crystal & symmetry & case & functional & work function [eV] \\
\hline
Li2BaMg2Si2 & R-3m & (10-10) surface, 3.9 Å film & GGA-PBEsol & 2.55 \\
TaWMo2 & #123 & (110) surface plane, 6.7-Å-thick slab & r2SCAN meta-GGA & 4.75 \\
BaMg2Au & - & (001)-cut slab, ~13 Å thick, indexed on the ordered crystal's axes, outermost Mg replaced by Li & HSEsol & 2.80 \\
Zr3Se2 & I4/mmm & (100) surface, 3.7 Å film & r2SCAN+SOC & 3.37 \\